DFT results

Compound; Symmetry; Functional; Average volume per atom [Å³ per atom]
LaGdUO6; #164; DFT-r2SCAN; 14